DFT results

Crystal, System, Functional, Remark, Electronic energy of the triplet relative to the quintet [eV]
gaseous MoCl3(NCMe)2⁻, "quintet, in loosely held pieces, anion of: bis(acetonitrile)trichloromolybdenum", r2SCAN-D4//ωB97X-D3(BJ), a ground state's spin is unsure, -0.10